We ran r2SCAN+rVV10 on triclinic C11H11IN2O2 [P-1, No. 2] and found that its atomic volume is 10.2 Å^3/atom. When orthorhombic CoMn3Ta4 [Pmmm, No. 47] is calculated with DFT-r2SCAN, the real part of the dielectric function at 633 nm is 17 and the ε″(633 nm) is 33. We ran DFT-r2SCAN on tetragonal F6MgRa2 [I4/mmm, No. 139] and found that its formation energy is -4.01 eV/atom. We ran DFT-r2SCAN on monoclinic Cu2O5Ru [C2/m, No. 12] and found that its AFM ordering temperature (T_N) is 145 K, its mean-field critical temperature is 295 K and its Weiss constant θ is -197 K. When AlMo4S8 [R3m] is calculated with DFT-r2SCAN, the magnetization M is 0.08 Bohr magnetons per atom. We ran DFT-r2SCAN on Sc11Mg9Rh4 [Cmmm] and found that its ω_p is 2.44 eV, its rms band velocity at the Fermi level is 2.48 ×10⁵ m/s, its ρ_0 × λ is 22.3 ×10⁻¹⁶ Ω m², its smallest principal plasma frequency is 2.12 eV, its maximum plasma frequency is 2.85 eV and its best-axis ρλ is 17.8 ×10⁻¹⁶ Ω m². When CuAu-type BiNa is calculated with r2SCAN+rVV10, the atomic volume is 27.7 Å^3/atom. When Y2Pt3AgSi4 [P-4m2] is calculated with DFT-r2SCAN, the Y 4d projected DOS at the Fermi level (states/eV per Y atom) is 0.55, the Pt 5d projected DOS at the Fermi level (states/eV per Pt atom) is 0.21, the Ag 4d projected DOS at the Fermi level (states/eV per Ag atom) is 0.089 and the Si 3p projected DOS at the Fermi level (states/eV per Si atom) is 0.30.